Simulation summary

cyclo[CCCHCHCH]_ad → CCHCHCHC_ad on the (10-11) surface of Ru was studied in rev-vdW-DF2 (remark: not checked against measurements), where its reaction energy for separately adsorbed reactants and products equals -0.96 eV.
the reaction acac* + HI* → Hacac* + I* on Mo(110) (Hacac: acetylacetone (enol), acac: acetylacetonate) was studied in rev-vdW-DF2 (remark: not checked against measurements), where its reaction energy for separately adsorbed reactants and products equals -1.21 eV.